Calculated properties

RPBE//rev-vdW-DF2 gives an adlayer of atomic Mo on Mo/N-terminated β-Mo2N(001) (simulation cell of 1.08 nm² in the surface plane) (remark: not checked against measurements; at best metastable in rev-vdW-DF2; lies above a mixture of thinner and denser layers in rev-vdW-DF2) a mean formation energy per adsorbate under Mo-rich conditions (μ_Mo of the bulk solid) at 11.1 nm⁻² of 0.94 eV. r²SCAN+rVV10//rev-vdW-DF2 gives BH2F adsorbed on Mo(321) (remark: the same calculation in rev-vdW-DF2 missed its lab check) an E_ads (negative if bound) of -2.23 eV and an energy of formation from BH₃(g), HF(g) and H₂(g) of -3.65 eV. rev-vdW-DF2//r²SCAN+rVV10 gives the reaction O-AlMe2* + N2O → O-AlMe(OMe)* + N2 (oxidant's insertion; following O-H* + AlMe3 → O-AlMe2* + CH4; the grafted Al is bonded to one O and one OH of the surface) on α-cristobalite SiO2(101) with 4.9 single silanols per nm² (1.63 nm² cell) (remark: not checked against measurements) a reactant adsorption energy (negative if bound) of -0.25 eV, an energy change on going from the separated reactants to the separated products of -3.42 eV, an energy of the adsorbed products relative to the separated reactants, before desorption of -3.53 eV and an energy of desorption of the gaseous product of 0.11 eV. LAK predicts that epsilon-dititanium nitride (P4₂/mnm) (remark: not checked against measurements) has a ρλ along the a axis at constant λ of 20.5 ×10⁻¹⁶ Ω m², a resistivity–mean free path product for transport along c, constant-λ approximation of 7.34 ×10⁻¹⁶ Ω m² and a ρλ averaged over directions at constant λ of 12.8 ×10⁻¹⁶ Ω m². B3LYP-D4/C-PCM predicts that the aqueous cleavage of the Si-O bond of Si(OH)3-OAl(OH)3⁻ (a cluster model of a silicate of Al) by water (helped by H3PO4) (3 further explicit waters, etchant at 1 mol/L, associative path) (remark: this method missed its lab check; the metal has fewer neighbors than in many solids, so may react far more easily than its film; the metal may hold too few waters; forms with a further bridge, which can be much lower, were left out) has a rise in G at 25 °C evaluated between the same two points as the ωB97M-V barrier of 89.0 kJ mol⁻¹. HISS + one-dimensional multiphonon theory with HSE06 coupling gives substitutional tungsten on the silicon site in 4H-silicon carbide (at the k site of Si, total magnetic moment 1 μ_B for q = +1 and 2 μ_B for q = 0) (remark: other routes probably dominate; such values missed their lab check badly, and real capture can be far faster) a σn (direct multiphonon, 300 K, q = +1) of 4e-22 cm². a collision-limit estimate on CCSD(T)//PBE0-D3(BJ) gives the gas-phase reaction SnH3(SiH3) → SnH3 + SiH3 (remark: not checked against measurements) a log10(k∞,max/s⁻¹) at 200 °C of -12.8, a log10(k∞,max/s⁻¹) at 300 °C of -7.5 and a log10(k∞,max/s⁻¹) at 400 °C of -3.8. rev-vdW-DF2 predicts that the reaction Ta(NH3)F5* → Ta(NH2)(HF)F4* on N-terminated ε-TaN(10-11) (remark: this method puts whole depositions too far uphill) has a reaction energy with each species adsorbed separately of 1.09 eV. PBEsol ΔSCF on r²SCAN+rVV10 geometries predicts that a Mo atom (bonded to 6 C, and to Ni of the surface) of intact adsorbed Mo(CO)6 on clean (010)-oriented NiSi surface (Pnma convention, b shorter than a and c) (coverage 0.89 × 10¹⁴ cm⁻²) (remark: not checked against measurements; the thin slab distorts; the surface is metastable, as it has a lower form; at best metastable, as a reacted form is lower; a bond of the surface opens; less sure for a transition metal in a compound) has a vacuum-referenced Mo 3d5/2 binding-energy shift from Mo bonded to 6 C in gas-phase molybdenum hexacarbonyl (using the adsorbate-free surface's work function) of -2.00 eV. r²SCAN ΔSCF on r²SCAN+rVV10 geometries predicts that a surface Hf atom (bonded to 6 O and H; 3.3 Å below the adsorbate-free surface's top heavy atom) beside intact adsorbed SiHMe3 on a-HfO₂ with OH coverage of 6.7 nm⁻² (coverage 0.84 × 10¹⁴ cm⁻²) (remark: its lab check passed, but had no case like this; one small patch, and a learned potential made the glass; less sure for a transition metal in a compound) has an EB(Hf 4f7/2) − EB(substrate Hf 4f7/2) of 0.21 eV, an initial-state contribution to the Hf 4f7/2 core-level shift relative to the substrate peak of 0.17 eV and a final-state contribution to the Hf 4f7/2 core-level shift relative to the substrate peak of 0.04 eV. RPBE//rev-vdW-DF2 gives the decomposition of adsorbed SiHOCH(CH₂N(CH₃)₂)(CH₃) to adsorbed 1-dimethylamino-2-propoxide and adsorbed SiH on Cu(111) (dmap: 1-dimethylamino-2-propoxide) (remark: not checked against measurements) a reaction energy with each species adsorbed separately of 0.94 eV. HSE predicts that W on Hf's site in free-standing monolayer 1T-HfSe2 (remark: r2SCAN+rVV10 and HSE06 give different structures; such sites, shapes and spins missed their lab check) has a minimum W–Se distance for defect charge +1 of 2.37 Å and a Bader charge of the W atom in charge state +1 of 1.54 e. RPBE//rev-vdW-DF2 predicts that HCOO adsorbed on Ru(0001) precovered with 1.3 (EtCp) per nm² (1.59 nm² cell) (remark: the same calculation in rev-vdW-DF2 missed its lab check on clean surfaces; the clean surface's cell may differ in width) has an E_ads − E_ads(clean surface), positive if weaker of 0.08 eV. HSE predicts that an adatom of F on free-standing monolayer 2H-WS2 (remark: such values missed their lab check) has a (+/0) donor level above the valence band of 0.65 eV, a (+/0) donor level below the conduction band of 1.71 eV, a position of the +1/0 defect transition level relative to E_vac of -5.46 eV, a (0/−) acceptor level above the valence band of 1.28 eV, a (0/−) acceptor level below the conduction band of 1.08 eV and a position of the 0/-1 defect transition level relative to E_vac of -4.83 eV. r²SCAN+rVV10 gives the reaction Si-C + NH3 → Si-NH2 + H-C of one molecule with one Si-C bond in amorphous SiBCN (hydrogen content 8 at.%, cell composition Si₂₈B₂₄N₅₄C₈H₁₀) (at one 1.77 Å bond picked for a low transition state and for a low product, with the attacked Si bonded to 2 N and 1 C, and the leaving C to 1 B and 2 Si at angles of 110° and 117° to the bond, before the molecule comes) (remark: the glass is a bond-switching model) a net Bader charge of the silicon atom under attack of 2.78 e and a net Bader charge on the departing C of -2.62 e. PBEsol + Boltzmann transport predicts that C54 TiSi2(001) under a thin melt-quenched TiN layer (layer of 45 atoms per nm², mean of 2 samples, 157 Å² surface cell, with a the shortest axis and c the longest) (remark: the same calculation in r2SCAN missed its lab check on pure metals; a learned potential made the layer; the bare face reconstructs in this cell; so thin a layer can crystallize, which makes the result depend on the cell) has a fraction of drift momentum lost in surface scattering, 1 - p (0 if specular) of 0.742, a surface-scattering contribution to the resistivity–thickness product per surface, thick-film limit, averaged over current directions of 12.24 μΩ cm nm, a surface-scattering contribution to the resistivity–thickness product per surface, thick-film limit, current along [100] of 13.45 μΩ cm nm and a surface-scattering contribution to the resistivity–thickness product per surface, thick-film limit, current along [010] of 11.02 μΩ cm nm.